First-principles data

compound	space group	theory	result
tetragonal Ca<sub>2</sub>Pd<sub>4</sub>InSn<sub>3</sub>	P-4m2, no. 115	DFT (r2SCAN)	ε<sub>2</sub>^inter(3 eV) 4.8; ε<sub>2</sub>^inter(5 eV) 6.1
tetragonal MgRh<sub>3</sub>Zn<sub>4</sub>	P4/mmm, no. 123	DFT (r2SCAN)	ε<sub>2</sub>^inter(3 eV) 8.5; ε<sub>2</sub>^inter(5 eV) 8.5
tetragonal VFe<sub>5</sub>Al<sub>4</sub>	P4/mmm, no. 123	DFT (r2SCAN)	ε<sub>2</sub>^inter(0.5 eV) 41; ε<sub>2</sub>^inter(0.75 eV) 43; ε<sub>2</sub>^inter(1 eV) 39; ε<sub>2</sub>^inter(1.25 eV) 34; ε<sub>2</sub>^inter(1.5 eV) 28; ε<sub>2</sub>^inter(2 eV) 23
monoclinic HgBi<sub>2</sub>	C2/c, no. 15	r²SCAN+rVV10	ε<sub>2</sub>^inter(3 eV) 4.3; ε<sub>2</sub>^inter(5 eV) 4.6
Ag3OF	C2/m	DFT (r2SCAN)	ε<sub>2</sub>^inter(3 eV) 5.8; ε<sub>2</sub>^inter(5 eV) 4.3
SnGeP2	Ima2	DFT (r2SCAN)	ε<sub>2</sub>^inter(3 eV) 20; ε<sub>2</sub>^inter(5 eV) 11
cubic Ba<sub>4</sub>CrNb<sub>3</sub>O<sub>12</sub>	Im-3m, no. 229	r²SCAN+U	ε<sub>2</sub>^inter(3 eV) 0.25; ε<sub>2</sub>^inter(5 eV) 4.9
orthorhombic CrFe<sub>2</sub>Zn	Cmmm, no. 65	DFT (r2SCAN)	ε<sub>2</sub>^inter(3 eV) 18; ε<sub>2</sub>^inter(5 eV) 8.1
tetragonal Ca<sub>2</sub>Ni<sub>3</sub>CuAs<sub>4</sub>	P-4m2, no. 115	DFT (r2SCAN)	ε<sub>2</sub>^inter(0.5 eV) 67; ε<sub>2</sub>^inter(0.75 eV) 50; ε<sub>2</sub>^inter(1 eV) 37; ε<sub>2</sub>^inter(1.25 eV) 21; ε<sub>2</sub>^inter(1.5 eV) 13; ε<sub>2</sub>^inter(2 eV) 6.9
Sc4Pt2CuZn	R-3m	DFT (r2SCAN)	ε<sub>2</sub>^inter(0.5 eV) 69; ε<sub>2</sub>^inter(0.75 eV) 55; ε<sub>2</sub>^inter(1 eV) 23; ε<sub>2</sub>^inter(1.25 eV) 12; ε<sub>2</sub>^inter(1.5 eV) 7.6; ε<sub>2</sub>^inter(2 eV) 5.4
hexagonal Zr<sub>4</sub>InGeN<sub>2</sub>	P-6m2, no. 187	DFT (r2SCAN)	ε<sub>2</sub>^inter(0.5 eV) 57; ε<sub>2</sub>^inter(0.75 eV) 50; ε<sub>2</sub>^inter(1 eV) 36; ε<sub>2</sub>^inter(1.25 eV) 28; ε<sub>2</sub>^inter(1.5 eV) 19; ε<sub>2</sub>^inter(2 eV) 21
tetragonal Ca<sub>2</sub>Pd<sub>2</sub>Pt<sub>4</sub>P	I4/mmm, no. 139	DFT (r2SCAN)	ε<sub>2</sub>^inter(0.5 eV) 67; ε<sub>2</sub>^inter(0.75 eV) 66; ε<sub>2</sub>^inter(1 eV) 39; ε<sub>2</sub>^inter(1.25 eV) 28; ε<sub>2</sub>^inter(1.5 eV) 20; ε<sub>2</sub>^inter(2 eV) 17
tetragonal AgGaAl<sub>5</sub>	P4/mmm, no. 123	DFT (r2SCAN)	ε<sub>2</sub>^inter(0.5 eV) 132; ε<sub>2</sub>^inter(0.75 eV) 80; ε<sub>2</sub>^inter(1 eV) 43; ε<sub>2</sub>^inter(1.25 eV) 33; ε<sub>2</sub>^inter(1.5 eV) 26; ε<sub>2</sub>^inter(2 eV) 31
cubic Mo<sub>6</sub>AlSn	Pm-3, no. 200	DFT (r2SCAN)	ε<sub>2</sub>^inter(3 eV) 23; ε<sub>2</sub>^inter(5 eV) 11
orthorhombic MoCrNiRh	Pmmm, no. 47	DFT (r2SCAN)	ε<sub>2</sub>^inter(3 eV) 28; ε<sub>2</sub>^inter(5 eV) 8.2
tetragonal Ca<sub>2</sub>NiPt<sub>4</sub>Ge<sub>3</sub>	P-4m2, no. 115	DFT (r2SCAN)	ε<sub>2</sub>^inter(3 eV) 8.2; ε<sub>2</sub>^inter(5 eV) 7.1
Rh5In3	Cmmm	DFT (r2SCAN)	ε<sub>2</sub>^inter(0.5 eV) 107; ε<sub>2</sub>^inter(0.75 eV) 67; ε<sub>2</sub>^inter(1 eV) 43; ε<sub>2</sub>^inter(1.25 eV) 32; ε<sub>2</sub>^inter(1.5 eV) 28; ε<sub>2</sub>^inter(2 eV) 20
orthorhombic SrPtBi	Pnma, no. 62	r²SCAN+rVV10	ε<sub>2</sub>^inter(3 eV) 13; ε<sub>2</sub>^inter(5 eV) 6.4
monoclinic La<sub>4</sub>Ir<sub>2</sub>In<sub>5</sub>	P2/m, no. 10	DFT (r2SCAN)	ε<sub>2</sub>^inter(3 eV) 11; ε<sub>2</sub>^inter(5 eV) 7.9
orthorhombic Ca<sub>3</sub>LaGa<sub>2</sub>	Pmc2<sub>1</sub>, no. 26	DFT (r2SCAN)	ε<sub>2</sub>^inter(0.5 eV) 37; ε<sub>2</sub>^inter(0.75 eV) 29; ε<sub>2</sub>^inter(1 eV) 30; ε<sub>2</sub>^inter(1.25 eV) 29; ε<sub>2</sub>^inter(1.5 eV) 25; ε<sub>2</sub>^inter(2 eV) 17
tetragonal La<sub>2</sub>Pd<sub>4</sub>AgGe<sub>3</sub>	P-4m2, no. 115	DFT (r2SCAN)	ε<sub>2</sub>^inter(0.5 eV) 76; ε<sub>2</sub>^inter(0.75 eV) 45; ε<sub>2</sub>^inter(1 eV) 23; ε<sub>2</sub>^inter(1.25 eV) 19; ε<sub>2</sub>^inter(1.5 eV) 15; ε<sub>2</sub>^inter(2 eV) 12
trigonal Y<sub>3</sub>Rh<sub>2</sub>Cu	P-3m1, no. 164	DFT (r2SCAN)	ε<sub>2</sub>^inter(0.5 eV) 79; ε<sub>2</sub>^inter(0.75 eV) 38; ε<sub>2</sub>^inter(1 eV) 28; ε<sub>2</sub>^inter(1.25 eV) 18; ε<sub>2</sub>^inter(1.5 eV) 14; ε<sub>2</sub>^inter(2 eV) 9.7
Ca3ZnIn2	Cmmm	DFT (r2SCAN)	ε<sub>2</sub>^inter(0.5 eV) 21; ε<sub>2</sub>^inter(0.75 eV) 10; ε<sub>2</sub>^inter(1 eV) 8.4; ε<sub>2</sub>^inter(1.25 eV) 12; ε<sub>2</sub>^inter(1.5 eV) 14; ε<sub>2</sub>^inter(2 eV) 12
orthorhombic AgSnGeS<sub>4</sub>	Imma, no. 74	DFT (r2SCAN)	ε<sub>2</sub>^inter(0.5 eV) 0.06; ε<sub>2</sub>^inter(0.75 eV) 2.3; ε<sub>2</sub>^inter(1 eV) 1.9; ε<sub>2</sub>^inter(1.25 eV) 0.50; ε<sub>2</sub>^inter(1.5 eV) 2.0; ε<sub>2</sub>^inter(2 eV) 3.1